Computed values

Task: estimate the RPBE result for the (101) surface of NaRhSn in Pnma.
Answer: ΔE_O (RPBE) 0.31 eV, RPBE adsorption energy of CO -1.89 eV and O adsorption energy minus CO adsorption energy (RPBE) 2.20 eV

Q: What does RPBE give for a (010)-oriented Pt4Cu3Hg2 surface in Cmmm, #65?
A: The ΔE_O (RPBE) is 2.50 eV, the RPBE adsorption energy of OOH is 4.08 eV and the O adsorption energy minus OOH adsorption energy (RPBE) is -1.58 eV.

Q: What does RPBE give for a (011)-oriented Ir4GaGe3 surface in Pm, #6?
A: The ΔE_O (RPBE) is 1.36 eV.

Q: What does RPBE give for a (100)-oriented Ga9Ge2SiBiAs5 surface in C2, #5?
A: The ΔE_O (RPBE) is 0.40 eV, the RPBE adsorption energy of CO is -0.07 eV and the O adsorption energy minus CO adsorption energy (RPBE) is 0.47 eV.

Q: What does RPBE give for a (110)-oriented fluorite-type gold dialuminide surface (slab: large)?
A: The ΔE_O (RPBE) is -1.73 eV.

Task: estimate the RPBE result for a (0001)-oriented RhPt2 surface in P-3m1, #164 (slab: large).
Answer: ΔE_O (RPBE) 1.71 eV, RPBE adsorption energy of OH 1.05 eV and O adsorption energy minus OH adsorption energy (RPBE) 0.66 eV

Q: What does RPBE give for a (0001)-oriented Rb2Ir3O8 surface in R-3m, #166 (slab: large)?
A: The ΔE_O (RPBE) is 2.87 eV.

Q: What does RPBE give for a (0001)-oriented PdBi3 surface in P-3m1, #164?
A: The ΔE_O (RPBE) is 1.07 eV, the RPBE adsorption energy of OH is 0.67 eV and the O adsorption energy minus OH adsorption energy (RPBE) is 0.39 eV.

Task: estimate the RPBE result for a (110)-oriented CuAu2Zn surface in Fm-3m, #225.
Answer: ΔE_O (RPBE) 1.33 eV, RPBE adsorption energy of OOH 3.84 eV and O adsorption energy minus OOH adsorption energy (RPBE) -2.51 eV

Task: estimate the RPBE result for the (001) surface of Ni6GeSi in P4/mmm.
Answer: ΔE_O (RPBE) -0.35 eV, RPBE adsorption energy of CO -1.84 eV and O adsorption energy minus CO adsorption energy (RPBE) 1.49 eV

Q: What does RPBE give for the (0001) surface of Ga2Nb5N4 in P-6m2 (slab: large)?
A: The ΔE_O (RPBE) is -0.13 eV.

Task: estimate the RPBE result for a (0001)-oriented Th3Ni13B2 surface in P6/mmm, #191.
Answer: ΔE_O (RPBE) -0.97 eV, RPBE adsorption energy of OH -0.85 eV and O adsorption energy minus OH adsorption energy (RPBE) -0.12 eV

Q: What does RPBE give for a (001)-oriented LiNi3Sn2 surface in Pnnm, #58?
A: The ΔE_O (RPBE) is 0.48 eV, the RPBE adsorption energy of CO is -1.23 eV and the O adsorption energy minus CO adsorption energy (RPBE) is 1.71 eV.

Task: estimate the RPBE result for a (001)-oriented Fe7Pd3 surface in C2/m, #12 (slab: large).
Answer: ΔE_O (RPBE) 0.54 eV

Task: estimate the RPBE result for a (10-13)-oriented ErPt2Ga surface in P6_3/mmc, #194.
Answer: ΔE_O (RPBE) -1.15 eV, RPBE adsorption energy of CO -1.13 eV and O adsorption energy minus CO adsorption energy (RPBE) -0.02 eV

Task: estimate the RPBE result for a (001)-oriented CsRbAg2PdTe3 surface in Cmce, #64 (remark: relaxed again to a c axis 8% longer than its try's).
Answer: ΔE_O (RPBE) 1.47 eV